Calculated properties

compound; system; theory; remark; result
gas-phase reaction Pd(dmamp)2 → Pd(dmamp) + dmamp; dmamp: 1-dimethylamino-2-methyl-2-propoxo; r2SCAN-D4//PBE0-D3(BJ); not checked against measurements; bond-breaking enthalpy at 298 K 394.7 kJ/mol
gas-phase reaction SePh2 → SePh + Ph; -; ωB97M-V//PBE0-D3(BJ); not checked against measurements; "bond-breaking enthalpy at 298 K 304.2 kJ/mol; reaction Gibbs energy, Δ_rG, at T = 298 K and p = 1 bar 251 kJ/mol; reaction Gibbs energy, Δ_rG, at T = 500 K and p = 1 bar 213 kJ/mol; reaction Gibbs energy, Δ_rG, at T = 700 K and p = 1 bar 175 kJ/mol"
gas-phase reaction Co(CO)2(NO)(OH2) → Co(CO)(NO)(OH2) + CO; -; ωB97M-V//PBE0-D3(BJ); "this method missed its lab check; the functionals disagree widely; spin-contaminated"; "bond-breaking enthalpy at 298 K 97.3 kJ/mol; reaction Gibbs energy, Δ_rG, at T = 298 K and p = 1 bar 52 kJ/mol; reaction Gibbs energy, Δ_rG, at T = 500 K and p = 1 bar 19 kJ/mol; reaction Gibbs energy, Δ_rG, at T = 700 K and p = 1 bar -14 kJ/mol"
gas-phase reaction SnH3(NMe2) → SnH2(NMe2) + H; -; r2SCAN-D4//PBE0-D3(BJ); -; bond-breaking enthalpy at 298 K 275.0 kJ/mol
gas-phase reaction MgCl(NMe2) → MgCl + NMe2; -; r2SCAN-D4//PBE0-D3(BJ); not checked against measurements; bond-breaking enthalpy at 298 K 248.8 kJ/mol
the gas-phase reaction Li(OEt) → Li + OEt; -; ωB97M(2)//PBE0-D3(BJ); not checked against measurements; bond-breaking enthalpy at 298 K 370.0 kJ/mol
gas-phase reaction GeMe3F → GeMe3 + F; -; ωB97M-V//PBE0-D3(BJ); -; "bond-breaking enthalpy at 298 K 559.3 kJ/mol; reaction Gibbs energy, Δ_rG, at T = 298 K and p = 1 bar 517 kJ/mol; reaction Gibbs energy, Δ_rG, at T = 500 K and p = 1 bar 488 kJ/mol; reaction Gibbs energy, Δ_rG, at T = 700 K and p = 1 bar 459 kJ/mol"
the gas-phase reaction NBr2 → NBr + Br; -; CCSD(T)//PBE0-D3(BJ); not checked against measurements; bond-breaking enthalpy at 298 K 149.4 kJ/mol
gas-phase reaction TaEtF4 → TaEtF3 + F; -; CCSD(T)//PBE0-D3(BJ); -; bond-breaking enthalpy at 298 K 598.6 kJ/mol
the gas-phase reaction ZnF(OH) → ZnF + OH; -; CCSD(T)//PBE0-D3(BJ); not checked against measurements; bond-breaking enthalpy at 298 K 414.2 kJ/mol
gas-phase reaction YCp2(nPr) → YCp2 + nPr; -; CCSD(T)//PBE0-D3(BJ); "not checked against measurements; the program warned about an electronic state"; bond-breaking enthalpy at 298 K 287.0 kJ/mol
the gas-phase reaction SiCl2(AsH3) → SiCl2 + AsH3; -; PBE0-D3(BJ); not checked against measurements; "bond-breaking enthalpy at 298 K 33.7 kJ/mol; reaction entropy ΔS_r (298 K, 1 bar) 129 J/(mol K)"